At the DFT (r2SCAN) level, Co2IrRuSi8 in No. 47 (at 12 GPa) shows a density of states within about 0.4 eV of the Fermi energy of 0.295 states/eV per atom.
At the PW91 level, N8Ti7Zr in No. 12 shows a density of states within about 0.4 eV of the Fermi energy of 0.405 states/eV per atom.
At the DFT (r2SCAN) level, spinel Ni3S4 shows a density of states within about 0.4 eV of the Fermi energy of 0.515 states/eV per atom.
At the DFT (PBE) level, NbTi2Mo3N6 in P3m1 shows a density of states within about 0.4 eV of the Fermi energy of 0.535 states/eV per atom.
According to AM05, B2 MnZn in Pm-3m (remark: doubtful: the average over energy may be far from the value at the Fermi level itself, and can even change the other way) has a density of states within about 0.4 eV of the Fermi energy of 0.621 states/eV per atom.
According to DFT (PBE), C2MoSiTi2 in No. 186 has a density of states within about 0.4 eV of the Fermi energy of 0.360 states/eV per atom.
According to DFT (r2SCAN), CaCdFe5Zn5 in No. 156 has a density of states within about 0.4 eV of the Fermi energy of 0.563 states/eV per atom, a spin polarization P close to the Fermi level of -43.81 % and a largest on-site spin moment of 2.732 μ_B.
According to AM05, Ga3In5Ir4 in No. 215 (remark: doubtful) has a density of states within about 0.4 eV of the Fermi energy of 0.465 states/eV per atom.
At the DFT (PBEsol) level, HfVO4 in P21/c (remark: doubtful) shows a density of states within about 0.4 eV of the Fermi energy of 0.420 states/eV per atom and a spin polarization P close to the Fermi level of 95.67 %.
According to DFT (PBEsol), HfN6Zr5 in No. 12 (biaxial ε∥ = +1%, (100) plane) has a density of states within about 0.4 eV of the Fermi energy of 0.309 states/eV per atom, a ΔE vs. the undeformed cell of 4.146 meV per atom and an average in-plane stress (σxx + σyy)/2 (tensile > 0) of 5.345 GPa.
At the revTPSS level, Nb3O8V in No. 65 shows a density of states within about 0.4 eV of the Fermi energy of 0.430 states/eV per atom, a spin polarization P close to the Fermi level of 32.81 % and a largest on-site spin moment of 1.996 μ_B.
At the DFT (LDA) level, Se5Ta2Te3W2 in No. 156 (remark: doubtful) shows a density of states within about 0.4 eV of the Fermi energy of 0.435 states/eV per atom.
According to DFT (PBEsol), Ta3CN2 in Imm2 (+1.12% shear strain between [001] and [100]) has a density of states within about 0.4 eV of the Fermi energy of 0.229 states/eV per atom, a ΔE vs. the undeformed cell of 0.792 meV per atom and a shear stress τ of 1.987 GPa.
According to DFT (LDA), hexagonal Mg2Ni (biaxial ε∥ = +1.5%, (10-10) plane) has a density of states within about 0.4 eV of the Fermi energy of 0.509 states/eV per atom.
At the DFT (LDA) level, Sn9Si7 in Cmm2 (+1.6% biaxial strain in the (001) plane, other dimensions held) shows a density of states within about 0.4 eV of the Fermi energy of 0.092 states/eV per atom.
According to TPSS, CoCu in No. 227 has a density of states within about 0.4 eV of the Fermi energy of 0.858 states/eV per atom, a spin polarization P close to the Fermi level of -64.49 % and a largest on-site spin moment of 1.633 μ_B.